Task: estimate the DFT (PBEsol) result for cubic CaF2 (under biaxial strain of +4.5% in the (001) plane).
Answer: theoretical density 3.042 g/cm³, mean nearest-neighbor separation 2.403 Å, smallest first-neighbour distance of calcium 2.403 Å, longest Ca bond length in the first coordination shell 2.403 Å and lattice strain Δd/d0 of the (001) planes -2.224 %
When unstrained CaF2 (Fm-3m) is measured, the density is 3.18 g/cm³ (natural).

Task: estimate the rSCAN result for Al2S3 in R-3c.
Answer: hole eff. mass (directional harmonic avg.) 0.715 m0